crystal, space group, theory, lattice parameter a [Å], b-axis lattice constant [Å], c-axis lattice parameter [Å], density ρ [g/cm³], mean NN distance [Å], minimum interatomic distance [Å]
Mg2ZnO3, Cmmm, HSE, 4.229, 12.69, 4.226, 4.745, 2.105, 2.088